DFT results

hexagonal MgY2C2(11-20) slab (P-6m2, #187), 5.6 Å thick film
functional: DFT (r2SCAN)
work function: 3.22 eV